Simulation summary

We ran rev-vdW-DF2 on the reaction MoH2Cp2* + H* → MoH2(Cp)* + CpH* on Mo(110) (remark: the saddle is only one stage's, and another may be higher; the barrier may be far too high, as the path may not begin at the reactant's lowest pose; DFT didn't follow the whole path) and found that its breaking Mo-C bond distance at the TS is 3.35 Å, its forming C-H bond distance at the TS is 1.19 Å, its transition-state imaginary-mode wavenumber with immobile slab atoms, sign dropped is 64 1/cm, its q_Bader(ads) at the TS is -1.36 e and its ZPE difference between transition state and initial state is 0.12 eV.